Computed values

| compound | symmetry | case | theory | theoretical band gap [eV] |
|---|---|---|---|---|
| GeSi2O6 | C2 | -3% uniaxial deformation along [100], cell otherwise fixed | GGA-PBEsol | 4.38 |